Computed values

When MnGeTeO6 [P6322] is calculated with r2SCAN+U+rVV10, the atomic volume is 12 A^3/atom.